Calculated properties

In₂O₃ in the amorphous state, In atom (bonded to 5 O; 3.16 Å from the defect) at an O vacancy holding two H (charge +2; as one H on metal and a hydroxyl; the missing O was bonded to 4 In; nearest metals In at 2.1 Å, In at 2.1 Å, In at 2.4 Å, In at 2.6 Å and In at 3.5 Å) by r2SCAN (remark: not checked against measurements; a learned potential made the glass; without the cell's charged background, about 0.2 eV higher per unit of positive charge; with the core hole its sign may differ) -> initial-state contribution to the In 1s binding energy shift from the average over In atoms in the defect-free film 0.49 eV, initial-state ΔBE(In 1s) vs. the same atom without the defect 0.13 eV